LiMnO2 [Fddd, No. 70], Pb-for-Li substitution, 1 of 8 replaced
functional: GW (G₀W₀@r2SCAN)
calculated maximum gap around the Fermi energy: 1.975 eV
calculated HOMO-LUMO gap: 1.975 eV

Co4NiAl3 [R3m]
functional: r2SCAN
remark: doubtful
cell volume per atom: 12.1 Å³ per atom

PtPb2 [I4/mcm, No. 140]
functional: AM05
density of states within about 0.2 eV of the Fermi energy: 0.513 states/eV per atom

Ni3CuAl2 [P4/mmm], (101) surface, 8.2 Å film
functional: HSE06
density of states within about 0.2 eV of the Fermi energy: 0.317 states/eV per atom

Cs5F4Cl [C2/m, No. 12], (110) slab, 8.1 Å thick layer
functional: r2SCAN+SOC
E_vac − E_CBM: 0.48 eV

Y5ZrSb6 [C2/m, No. 12], (010) slab, 19.3 Å thick layer
functional: r2SCAN
average nearest-neighbor distance: 3.009 Å
distance between the top and bottom atomic planes of the slab: 17.56 Å
minimum interatomic distance: 2.939 Å

Ag2Cu3 [P42/m], neutral Ag-on-Cu antisite (next to 6 Ag and 6 Cu), 30-atom cell, Ag-rich
functional: r2SCAN
defect formation enthalpy ΔH_f: 0.27 eV

Rh3NiZn4 [P4/mmm, No. 123]
functional: LAK
E_f: -0.39 eV atom⁻¹

Zr3InC [C2/m, No. 12], (100) slab, 9.7 Å thick layer
functional: PET-MAD-S 1.6 (machine-learned potential)
surface energy per unit area: 1.60 J/m2

ScInZnSe3 [P21/m], (100) surface, 14.6 Å film
functional: r2SCAN
valence band maximum below the vacuum level: 5.17 eV

In5AlAs2Sb4 [Pmm2, No. 25], neutral In-on-Sb antisite (site 4 of 4), 24-atom cell, chemical potentials of the pure elements
functional: PET-OMat-S (machine-learned potential)
remark: doubtful
defect formation enthalpy ΔH_f: 0.06 eV

Ni3Cu [P4/mmm, No. 123], (110) slab, 3.5 Å thick layer
functional: PET-OMat-S (machine-learned potential)
surface energy per unit area: 2.19 J/m2